According to r2SCAN, orthorhombic FeRuP (Pnma, no. 62) has a density of 8.82 g cm⁻³, a decomposition energy ΔE_d (compound minus competing phases) of 27 meV atom⁻¹, a cohesive energy of the solid of 5.18 eV/atom and an electronic density of states at the Fermi level N(E_F) of 0.51 per eV per atom. According to LDA, baddeleyite-type titanium(IV) oxide (P21/c, no. 14) has a density of 4.78 g cm⁻³. Experiment gives it a density of 4.72 g/cm³ (akaogiite). According to HSE06+D3, matlockite-type strontium chloride fluoride (P4/nmm, no. 129) has a calculated E_g (direct) of 7.30 eV, a density of 4.10 g cm⁻³ and a decomposition energy ΔE_d (compound minus competing phases) of -58 meV atom⁻¹. According to rev-vdW-DF2, LiErS2 (R-3m) has a V/N of 19.6 Å^3/atom. According to r2SCAN+U, monoclinic Fe2(AsO4)(PO4) (C2, no. 5) has an energy gain of the FM state over the most stable alternative spin configuration of -12 meV per magnetic atom. According to HSE06, AlAsO4 (I-4) has a calculated electronic band gap of 6.61 eV. At the r2SCAN+rVV10 level, Cs4CrP3 (I4/m) shows a density of 4.09 g cm⁻³, a cohesive energy of the solid of 2.65 eV/atom and an electronic density of states at the Fermi level N(E_F) of 0.539 per eV per atom. At the PBE level, orthorhombic tin sesquiselenide (Pnma, no. 62) shows a net magnetic moment μ of 0.00 μ_B/atom.